First-principles data

r²SCAN run on Te diffusion in the Rh bulk (remark: this method missed its lab check) finished: relative energy of substitutional Te, referenced to the most stable Te state there = 0.00 eV, substitutional tellurium–rhodium vacancy pair energy relative to the most stable tellurium state there = 1.23 eV